Simulation summary

wurtzite AlN (P63mc), Hf on Al's site next to a vacancy of N, charge +1, spin 1/2, about Cs symmetry, nucleus: Al with 4 N at 1.87 to 1.90 Å, 5.34 Å from the atom with the most spin, mean of 2 alike / PBEsol on HSE06 geometries / ²⁷Al quadrupolar coupling constant 1.77 MHz / Voronoi spin population of the atom 0.007 electrons
α-Al₂O₃, substitutional Zn on the Al site next to substitutional Hf on the Al site, charge +1, spin 1/2, about C1 symmetry, nucleus: Al with 6 O at 1.83 to 1.99 Å, 1.95 Å from the atom with the most spin / hybrid DFT (HSE06) (remark: HSE06, which gave the structure, may spread the hole too far) / ²⁷Al quadrupolar coupling constant 3.04 MHz / η_EFG 0.57 / Voronoi spin population of the atom -0.004 electrons / PAW-sphere s spin population of the atom -0.002 electrons / atomic p spin population ρp (PAW sphere) -0.002 electrons